{"formula": "monoclinic HfO2", "sg": "P21/c", "case": "Se on O's site, on the O site with 3 Hf neighbours at a mean 2.08 Å, net spin 0 μB at charge 0 and 1 μB at charge -1", "xc": "HISS + one-dimensional multiphonon theory with HSE06 coupling", "remark": "near or past the s-wave limit, so it only shows fast capture; such values missed their lab check badly, and real capture can be far faster", "direct nonradiative multiphonon electron capture cross section at T = 300 K, initial charge state 0 [cm²]": 7.5e-15}
{"formula": "an O vacancy with added 2 H near the interface of amorphous Al2O3 on amorphous InGa3Zn2O8", "case": "0.7 Å into the amorphous Al2O3 from interface 1", "xc": "r²SCAN", "remark": "one site in one model; a lower structure may be missing; the passivant doesn't stay bonded at the defect; includes a wider rearrangement of the stack; an unsure charge correction; not checked against measurements", "reaction energy of passivation with H2 as the atomic reservoir, EF at midgap of amorphous InGa3Zn2O8 (negative if exothermic) [eV]": -2.72}
{"formula": "conversion of adsorbed NH3 and adsorbed chlorine into adsorbed NH2 and adsorbed HCl on W(110)", "xc": "harmonic transition-state theory on optB88-vdW//rev-vdW-DF2", "remark": "the same calculation in rev-vdW-DF2 missed its lab check on barriers; only an estimate, as no saddle converged", "common logarithm of the rate constant of the forward reaction in s⁻¹ per site, at 200 °C and unit coverages": -4.7, "common logarithm of the rate constant of the forward reaction in s⁻¹ per site, at 300 °C and unit coverages": -1.7, "common logarithm of the rate constant of the forward reaction in s⁻¹ per site, at 400 °C and unit coverages": 0.3, "log10(k_rev/s⁻¹) at 300 °C, per site at unit coverages": 9.6}
{"formula": "bare TiN(100)", "case": "reaction Mo(MeCp)(CO)2(NO) → O* + C8H7MoNO2* (Mo(MeCp)(CO)2(NO) = dicarbonyl(methylcyclopentadienyl)(nitrosyl)molybdenum) at a full inhibitor layer of acetic acid (bound by AcOH → C2H3O2* + ½ H2; 5.6 per nm²), less one molecule per cell,, 1.78 nm² cell, gas at 10 Pa", "xc": "transition-state theory on rev-vdW-DF2//r2SCAN+rVV10", "remark": "not checked against measurements; its electronic state is in doubt; with estimated vibrations", "Arrhenius activation energy referenced to the adsorbed state at 250 °C [eV]": 0.68, "log10 of the forward rate constant from the adsorbed state (s⁻¹) at 250 °C": 6.6, "log10 of the reverse rate constant in s⁻¹ at 250 °C": -2.6}
{"formula": "MoO2Cl2(a) → MoOCl2(a) + O(a) on the Si-terminated (112) face of the tetragonal polymorph of MoSi2", "xc": "RPBE//rev-vdW-DF2", "forward activation barrier from the adsorbed reactant [eV]": 0.52, "transition-state level on the energy profile, with the gas-phase reactant as zero [eV]": -0.88}
{"formula": "bare Cu(111)", "case": "reaction [C8H20NSi]* + HfCl4 → Cl* + [C8H20NSi]HfCl3* at a full inhibitor layer of butyl(dimethylamino)dimethylsilane (bound by SiMe2(nBu)(NMe2) → SiC8H20N* + ½ H2; 1.3 per nm²), 1.48 nm² cell, gas at 10 Pa", "xc": "transition-state theory on r2SCAN+rVV10", "remark": "not checked against measurements; with estimated vibrations", "log10 A (s⁻¹), reaction from the adsorbed state, 250 °C": 13.6, "log10 of the forward rate constant from the adsorbed state (s⁻¹) at 250 °C": 2.6}
{"formula": "BuSH adsorbed on bare Ru(0001)", "case": "associative (non-dissociative) adsorption at 0.99 nm⁻²", "xc": "r2SCAN+rVV10", "remark": "at best metastable, as a reacted form is lower in r2SCAN+rVV10", "q_ads (Bader, net) [e]": -0.01, "adsorption-induced work function change [eV]": -1.16}
{"formula": "amorphous indium gallium zinc oxide with an atomic ratio of In:Ga:Zn = 2:1:2", "case": "Zn atom (bonded to 4 O; 3.51 Å from the defect) at an O vacancy (charge 0; the missing O was bonded to 2 In and 2 Zn; nearest metals Zn at 1.6 Å, Zn at 1.7 Å, In at 1.9 Å, In at 2.6 Å and Ga at 3.4 Å)", "xc": "LAK on r2SCAN geometries", "remark": "such values missed their lab check; a learned potential made the glass", "⁶⁷Zn quadrupole coupling constant (C_Q) [MHz]": 17.7}
{"formula": "gaseous 4-MeC6H4NH2", "case": "name: 4-methylaniline", "xc": "binary-encounter-Bethe (BEB) theory on Hartree-Fock orbitals with an ωB97M-V threshold", "remark": "not checked against measurements", "kiz (Maxwellian, Te = 2 eV) [m³/s]": 8.6e-16, "kiz (Maxwellian, Te = 3 eV) [m³/s]": 5.1e-15, "kiz (Maxwellian, Te = 5 eV) [m³/s]": 2.7e-14, "kiz (Maxwellian, Te = 10 eV) [m³/s]": 1.3e-13}
{"formula": "amorphous In-Ga oxide (In:Ga = 3:1)", "case": "In atom (neighbours O at 2.01, 2.05, 2.10 and 2.18 Å; nearest metal In at 3.25 Å; 2.27 Å from the defect) at an O vacancy (charge +1; the missing O was bonded to 4 In; nearest metals In at 2.2 Å, In at 2.3 Å, In at 2.3 Å, In at 2.4 Å and In at 3.6 Å)", "xc": "HSE06 on r2SCAN geometries", "remark": "not checked against measurements; a learned potential made the glass; it may ionize in a larger cell; this method's Ga and In couplings were 30 to 70% too small in two measured radicals; the isotropic part lacks core polarization; this form is never the stable one in HSE06", "¹¹⁵In isotropic hyperfine coupling constant [MHz]": 454, "principal value of A(¹¹⁵In) with the smallest magnitude [MHz]": 432, "¹¹⁵In HFCC (intermediate-magnitude principal component) [MHz]": 435, "¹¹⁵In hyperfine interaction along the principal axis of strongest coupling [MHz]": 496}
{"formula": "gaseous AlBr", "case": "name: aluminium monobromide", "xc": "r2SCAN-D4//ωB97X-D3(BJ)", "remark": "this method's mean absolute error is over its lab check's limit", "vertical ionization potential [eV]": 8.90}
{"formula": "a-Si2N2O", "case": "reaction Si-O + HCl → Si-Cl + H-O of one molecule with one Si-O bond, attack on Si bonded to 3 O and 1 N, cleaving one 1.63 Å bond to O that bridges 2 Si at 122°, site chosen for low TS energy", "xc": "PBE0-D3(BJ) on r2SCAN+rVV10 geometries", "remark": "not checked against measurements; a learned potential made the glass", "initial-state energy (molecule next to the bond) referenced to the free gas and the bare glass [eV]": -0.08}